Computed values

r2SCAN+rVV10 gives Bi1 Cl6 Rb1 Sr1 (P-31c) a principal EFG component V_zz at the Rb site of 0.83 ×10²¹ V/m², an EFG asymmetry parameter η at the Rb site of 0.00, an absolute value of the nuclear quadrupole coupling constant of rubidium of 2.69 MHz, a highest-frequency Rb NQR line of 1.34 MHz, a principal EFG component V_zz at the Sr site of 2.11 ×10²¹ V/m² and an EFG asymmetry parameter η at the Sr site of 0.00. r2SCAN gives Fe2 Ga1 Sc2 (Immm) a principal EFG component V_zz at the Ga site of 12.3 ×10²¹ V/m², an EFG asymmetry parameter η at the Ga site of 0.36, an absolute value of the nuclear quadrupole coupling constant of gallium of 50.7 MHz and a highest-frequency Ga NQR line of 25.9 MHz. r2SCAN+rVV10 predicts that As1 Ge1 S1 (Pnna) has a principal EFG component V_zz at the As site of -13.9 ×10²¹ V/m², an EFG asymmetry parameter η at the As site of 0.52, an absolute value of the nuclear quadrupole coupling constant of arsenic of 104 MHz, a highest-frequency As NQR line of 54.4 MHz, a principal EFG component V_zz at the S site of -15.9 ×10²¹ V/m² and an EFG asymmetry parameter η at the S site of 0.44. r2SCAN predicts that Ba1 Ga2 La2 Ni4 (C2/m) has a principal EFG component V_zz at the Ba site of -19.7 ×10²¹ V/m², an EFG asymmetry parameter η at the Ba site of 0.26, an absolute value of the nuclear quadrupole coupling constant of barium of 112 MHz, a highest-frequency Ba NQR line of 56.8 MHz, a principal EFG component V_zz at the La site of 9.54 ×10²¹ V/m² and an EFG asymmetry parameter η at the La site of 0.68. r2SCAN predicts that Sr2RhCu3Sn4 (P-4m2) has a principal EFG component V_zz at the Sr site of -0.93 ×10²¹ V/m², an EFG asymmetry parameter η at the Sr site of 0.41, an absolute value of the nuclear quadrupole coupling constant of strontium of 6.85 MHz, a highest-frequency Sr NQR line of 1.13 MHz, a principal EFG component V_zz at the Rh site of 0.17 ×10²¹ V/m² and an EFG asymmetry parameter η at the Rh site of 0.00. r2SCAN predicts that Nb3Be2 (P4/mbm) has a principal EFG component V_zz at the Be site of 0.11 ×10²¹ V/m², an EFG asymmetry parameter η at the Be site of 0.02, an absolute value of the nuclear quadrupole coupling constant of beryllium of 0.136 MHz and a highest-frequency Be NQR line of 0.068 MHz. r2SCAN predicts that Co2 La1 Sb1 Sn1 (P4/nmm) has a principal EFG component V_zz at the Sb site of -0.95 ×10²¹ V/m², an EFG asymmetry parameter η at the Sb site of 0.00, an absolute value of the nuclear quadrupole coupling constant of antimony of 12.5 MHz and a highest-frequency Sb NQR line of 3.74 MHz. r2SCAN gives Al5 Co4 Zn1 (P4/mmm) a principal EFG component V_zz at the Zn site of -1.15 ×10²¹ V/m², an EFG asymmetry parameter η at the Zn site of 0.00, an absolute value of the nuclear quadrupole coupling constant of zinc of 3.38 MHz and a highest-frequency Zn NQR line of 1.01 MHz. r2SCAN gives Hf1 Rh6 Zn5 (Cmmm) a principal EFG component V_zz at the Hf site of 1.30 ×10²¹ V/m², an EFG asymmetry parameter η at the Hf site of 0.14, an absolute value of the nuclear quadrupole coupling constant of hafnium of 106 MHz and a highest-frequency Hf NQR line of 22.7 MHz. r2SCAN predicts that Fe1 La4 Mg1 (F-43m) has a principal EFG component V_zz at the Mg site of -0.17 ×10²¹ V/m², an EFG asymmetry parameter η at the Mg site of 0.66, an absolute value of the nuclear quadrupole coupling constant of magnesium of 0.833 MHz, a highest-frequency Mg NQR line of 0.233 MHz, a principal EFG component V_zz at the Fe site of 1.12 ×10²¹ V/m² and an EFG asymmetry parameter η at the Fe site of 0.36. r2SCAN gives Ni2 Pt3 Rh3 (Pmmm) a principal EFG component V_zz at the Ni site of -1.38 ×10²¹ V/m², an EFG asymmetry parameter η at the Ni site of 0.23, an absolute value of the nuclear quadrupole coupling constant of nickel of 5.40 MHz and a highest-frequency Ni NQR line of 2.73 MHz. r2SCAN+rVV10 predicts that As2 Bi1 La6 Se3 (C2/m) has a principal EFG component V_zz at the Bi site of 3.31 ×10²¹ V/m², an EFG asymmetry parameter η at the Bi site of 0.85, an absolute value of the nuclear quadrupole coupling constant of bismuth of 33.7 MHz, a highest-frequency Bi NQR line of 5.28 MHz, a principal EFG component V_zz at the As site of 1.16 ×10²¹ V/m² and an EFG asymmetry parameter η at the As site of 0.15. r2SCAN gives Na2MgCdCl6 (R3) a principal EFG component V_zz at the Mg site of 0.044 ×10²¹ V/m², an EFG asymmetry parameter η at the Mg site of 0.00, an absolute value of the nuclear quadrupole coupling constant of magnesium of 0.214 MHz, a highest-frequency Mg NQR line of 0.064 MHz, a principal EFG component V_zz at the Cd site of 0.50 ×10²¹ V/m² and an EFG asymmetry parameter η at the Cd site of 0.00. r2SCAN gives Bi1 Ga3 Pt4 Sr2 (P-4m2) a principal EFG component V_zz at the Sr site of 2.20 ×10²¹ V/m², an EFG asymmetry parameter η at the Sr site of 0.73, an absolute value of the nuclear quadrupole coupling constant of strontium of 16.2 MHz, a highest-frequency Sr NQR line of 2.58 MHz, a principal EFG component V_zz at the Bi site of -28.5 ×10²¹ V/m² and an EFG asymmetry parameter η at the Bi site of 0.00. r2SCAN gives Bi2 O13 P4 (C2/c) a principal EFG component V_zz at the Bi site of -22.5 ×10²¹ V/m², an EFG asymmetry parameter η at the Bi site of 0.41, an absolute value of the nuclear quadrupole coupling constant of bismuth of 229 MHz and a highest-frequency Bi NQR line of 37.7 MHz. r2SCAN+rVV10 predicts that Hg3 S2 Se1 (Cmc21) has a principal EFG component V_zz at the Se site of -0.86 ×10²¹ V/m², an EFG asymmetry parameter η at the Se site of 0.88, a principal EFG component V_zz at the S site of -0.35 ×10²¹ V/m², an EFG asymmetry parameter η at the S site of 0.96, an absolute value of the nuclear quadrupole coupling constant of sulfur of 0.588 MHz and a highest-frequency S NQR line of 0.336 MHz.